{"formula": "CoFeF4", "sg": "Pnc2", "xc": "hybrid DFT (HSE06)", "largest magnitude of the magnetisation integrated over one Fe-centred atomic sphere [μB]": 3.48, "largest magnitude of the magnetisation integrated over one Co-centred atomic sphere [μB]": 2.65}